{"compound": "Sn3Si3C2Ge4", "space_group": "No. 25", "method": "PBE+D3(BJ)", "average DOS within approximately ±0.4 eV of the Fermi level [states/eV per atom]": 0.149}
{"compound": "Sr2ScVO6", "space_group": "I4/m", "method": "PW91", "formation energy per atom [eV atom⁻¹]": -3.17}
{"compound": "InTe (indium telluride)", "system": "freestanding sheet", "method": "DFT-LDA", "E_vac − E_CBM [eV]": 3.75}
{"compound": "MoSiC2", "space_group": "No. 186", "system": "substitutional antimony on the silicon site (Sb_Si), 1 out of 8", "method": "DFT (PBE)", "cell length a [Å]": 3.134, "cell length c [Å]": 11.33, "mean distance between the dopant and its 4 nearest neighbours [Å]": 2.129, "change in average atomic volume [%]": 2.603}